Q: What does PBEsol on HSE06 geometries give for a carbon atom occupying a nitrogen lattice site next to an oxygen atom occupying a nitrogen lattice site in h-BN in No. 194 (at the measured lattice, charge +1, spin 1/2, about Cs symmetry, nucleus: B with 2 N at 1.43 to 1.44 Å and 1 C at 1.51 Å, 1.51 Å from the atom with the most spin)?
A: The isotropic ¹¹B hyperfine coupling a is -14.5 MHz, the axial ¹¹B hyperfine coupling b (A∥ = a + 2b) is -1.58 MHz, the quadrupole coupling eQVzz/h of ¹¹B is 3.85 MHz and the net spin on the atom (in its Voronoi cell) is 0.026 electrons.

Q: What does r2SCAN on HSE06 geometries give for boron at a substitutional site next to germanium at a substitutional site in diamond (C) (charge 0, spin 1/2, about C3v symmetry, nucleus: B with 3 C at 1.54 Å and 1 Ge at 1.86 Å, part of the defect and with the most spin) (remark: in a test radical the isotropic part was over 25% off the all-electron value)?
A: The isotropic ¹¹B hyperfine coupling a is 52.1 MHz and the axial ¹¹B hyperfine coupling b (A∥ = a + 2b) is 24.8 MHz.

Task: estimate the PBEsol on HSE06 geometries result for a boron atom occupying a gallium lattice site next to a gallium-on-arsenic antisite defect in zinc blende AsGa in No. 216 (charge -1, spin 1/2, about Cs symmetry, nucleus: B with 1 Ga at 2.12 Å and 3 As at 2.15 Å, part of the defect, 2.12 Å from the atom with the most spin).
Answer: isotropic ¹¹B hyperfine coupling a -6.11 MHz, axial ¹¹B hyperfine coupling b (A∥ = a + 2b) -0.22 MHz, quadrupole coupling eQVzz/h of ¹¹B -1.16 MHz and net spin on the atom (in its Voronoi cell) 0.002 electrons